(0001) face of alpha-quartz SiO2 bearing 9.7 fluorine atoms per square nanometer, etch step (*O)2SiF2 + HF(g) + HF(g) → (*O)SiF3 + *OH + HF(g) (HF breaking the Si-O back bond, with a second HF as the proton's relay), 1.44 nm² cell by r2SCAN+rVV10 (remark: not checked against measurements; a better way to the gas may need less) => desorption energy of the gaseous product 0.36 eV
Si(100)-(2×1):H with one H on each dimer atom, etch step (*Si)SiH3 + *Si-H → *Si-*Si + SiH4(g), where the two that stay were already bonded before the step (SiH4 leaving, with a neighbour's H; once the site has reacted with 2 H2), 1.18 nm² cell by RPBE//r2SCAN+rVV10 (remark: r2SCAN+rVV10 missed its lab check on desorption; a better way to the gas may need less) => desorption energy of the gaseous product -0.36 eV